When tantalum(IV) oxide (Fm3̄m) is calculated with r2SCAN, the density is 11.53 g cm⁻³, the mean distance to the closest neighbouring atom is 2.151 Å, the a is 4.968 Å and the shortest Ta–X distance (X any atom) is 2.151 Å. Experimentally, TaO2 (tetragonal, P42/mnm) has a density of 10 g/cm³ (298 K). We ran r2SCAN on Cd₂SbCl (R3m) and found that its density is 4.766 g cm⁻³, its mean distance to the closest neighbouring atom is 2.761 Å, its a is 4.719 Å, its lattice constant c is 20.71 Å and its average distance from the Sb site to its 4 nearest neighbors is 2.734 Å. When HfPd₉Si₂ (P4/mmm) is calculated with r2SCAN, the density is 11.20 g cm⁻³, the mean distance to the closest neighbouring atom is 2.719 Å, the a is 3.903 Å, the lattice constant c is 11.60 Å and the average distance from the Si site to its 12 nearest neighbors is 2.731 Å. When InSb3Al4N8 (R3m) is calculated with r2SCAN, the density is 5.090 g cm⁻³, the mean distance to the closest neighbouring atom is 1.979 Å, the a is 3.205 Å, the lattice constant c is 77.03 Å and the average distance from the Sb site to its 4 nearest neighbors is 2.369 Å. We ran PBEsol on MgTe (F-43m) (+1% biaxial strain in the (110) plane) and found that its density is 3.738 g cm⁻³, its mean distance to the closest neighbouring atom is 2.795 Å, its minimum first-shell distance around Te is 2.795 Å, its maximum first-shell bond length around tellurium is 2.803 Å and its out-of-plane strain normal to (110) is -0.947 %. As measured, unstrained MgTe (wurtzite, P63mc) has a density of 3.85 g/cm³. When Al3PAs2 (Immm) is calculated with r2SCAN, the density is 4.150 g cm⁻³, the mean distance to the closest neighbouring atom is 2.557 Å, the a is 3.653 Å, the b is 5.189 Å, the lattice constant c is 11.05 Å and the average distance from the Al site to its 6 nearest neighbors is 2.595 Å. When LiNaPb₂Cl₆ (R3) is calculated with PBEsol, the density is 4.178 g cm⁻³, the mean distance to the closest neighbouring atom is 2.650 Å, the a is 7.021 Å, the lattice constant c is 18.35 Å and the average distance from the Na site to its 6 nearest neighbors is 2.770 Å. We ran PBEsol on Co₃CuNi₄ (Cm) and found that its density is 9.390 g cm⁻³, its mean distance to the closest neighbouring atom is 2.426 Å, its a is 16.13 Å, its b is 2.442 Å, its lattice constant c is 4.288 Å and its interaxial angle β in the conventional cell is 95.55 degrees. We ran PBEsol on NaInSe₂ (I4̄2d) and found that its density is 4.100 g cm⁻³, its mean distance to the closest neighbouring atom is 2.660 Å, its a is 6.777 Å, its lattice constant c is 10.43 Å and its average distance from the Na site to its 4 nearest neighbors is 2.882 Å. We ran PBEsol on LaSnO₂Br (Fmm2) and found that its density is 6.402 g cm⁻³, its mean distance to the closest neighbouring atom is 2.473 Å, its a is 5.656 Å, its b is 17.05 Å and its lattice constant c is 11.93 Å. We ran PBEsol on Os₂CoGe (F4̄3m) and found that its density is 15.89 g cm⁻³, its mean distance to the closest neighbouring atom is 2.590 Å, its a is 5.981 Å and its average distance from the Os site to its 8 nearest neighbors is 2.590 Å. When Rb₆H₄ClF (C2/m) is calculated with HSE06, the density is 2.796 g cm⁻³, the mean distance to the closest neighbouring atom is 2.987 Å, the a is 22.30 Å, the b is 4.299 Å, the lattice constant c is 7.510 Å and the interaxial angle β in the conventional cell is 109.6 degrees.